| crystal | symmetry | case | functional | remark | result |
|---|---|---|---|---|---|
| BaCaHf2O6 | Amm2, orthorhombic | - | SevenNet-0 (machine-learned potential) | without LO-TO splitting | top zone-centre optical mode 769 cm-1 |
| Sn2SSe3 | P3m1, trigonal | on the lattice of W2SSe3 | LDA | - | average DOS within approximately ±0.2 eV of the Fermi level 0.516 states/eV per atom |